crystal, symmetry, case, method, result
orthorhombic LaY₃Sb₄, "Cmmm, No. 65", 121Sb Mössbauer spectrum, r2SCAN+rVV10, average Mössbauer isomer shift (IS) referenced to InSb 1.35 mm/s
NbRhB3, Cmcm, -, r²SCAN, absorption cross section per unit volume of a small sphere in water from 400 to 700 nm 12 μm²/μm³; absorption cross section per unit volume of a small sphere in water from 700 to 1350 nm 4.5 μm²/μm³
C11H10BF2IN2, P-1, -, HSE, computed min. direct gap 2.38 eV; computed Eg^SOC 2.34 eV; computed spin-orbit-corrected direct band-gap energy 2.37 eV
tetragonal Ag₃Au₁₂Zn, "P4/mmm, No. 123", -, r²SCAN, interband ε2 at 0.5 eV 85; interband ε2 at 0.75 eV 23; interband ε2 at 1 eV 10; interband ε2 at 1.25 eV 5.9; interband ε2 at 1.5 eV 4.0; interband ε2 at 2 eV 2.0